Simulation summary

CdO7V2Zn [C2, No. 5] / DFT-PBEsol / static k value 23.3
AlO8RhTa2 [Imm2, No. 44] / DFT-PBEsol (remark: doubtful) / static k value 26.4
ordered Zn0.5Cd0.5In2O4 [F-43m, No. 216] / DFT-PBEsol (remark: doubtful) / static k value 11.4
ordered MgZnSi0.5Ge0.5O4 [Imm2, No. 44] / DFT-PBE / static k value 10.9
zinc tin trioxide [C2/m, No. 12] / DFT-PBEsol (remark: doubtful) / static k value 14.4
Ca2N2Zn [I4/mmm, No. 139] / DFT-PBEsol (remark: doubtful) / static k value 15.5
ordered CuAl0.5Ga0.5S2 [I-4, No. 82] / DFT-r2SCAN / static k value 8.8
Ba2F2ClI [P4mm] / DFT-PBEsol / static k value 9.1
magnesium carbodiimide [C2/m, No. 12] / DFT-PBEsol / static k value 8.3
GaInO3 [R3c, No. 161] / DFT-PBEsol / static k value 14.9
GeN6Si2Zn3 [C2/m, No. 12] / DFT-PBEsol / static k value 48.9
rock-salt muriate of potash / DFT-PBEsol / static k value 5.3 [measured: static permittivity 4.68 (face-centered cubic, at 1 MHz)]
tin(IV) oxide [P3121, No. 152] / DFT-PBE / static k value 7.6 [measured: SnO2 (cassiterite, P42/mnm): static permittivity 14 (natural mineral grains)]
magnesium orthotellurate [R-3, No. 148] / DFT-PBEsol / static k value 9.0
tetragonal perovskite strontium hafnium oxide / DFT-PBEsol / static k value 34.9 [measured: SrHfO3 (Pnma): static permittivity 28 (single crystal)]
ordered ScIn0.5Ga0.5O3 [R3, No. 146] / DFT-r2SCAN / static k value 16.4
Mg2O6SnTi [R3, No. 146] / DFT-PBEsol / static k value 14.8
titanium orthosilicate [Pmc21, No. 26] / DFT-PBEsol / static k value 5.2 [measured: Ti0.5Si0.5O2 (alloy): static permittivity 23 (sol-gel film calcined at 600 C, 0.5 kHz to 13 MHz, approximate)]
AlLaO6ScY [R3, No. 146] / DFT-PBE / static k value 26.7
Sc2OSSe [P63mc] / DFT-PBEsol (remark: doubtful) / static k value 24.3
ordered Si0.25Ge0.75C [P-43m, No. 215] / DFT-PBEsol / static k value 10.9
ordered Sn0.5Ge0.5O2 [F222, No. 22] / DFT-PBEsol (remark: doubtful) / static k value 13.8
B1 zinc monoxide / DFT-PBEsol / static k value 25.4 [measured: ZnO (P63mc): static permittivity 8.33]
RbO3Br [R3m] / r2SCAN+D4 / static k value 5.8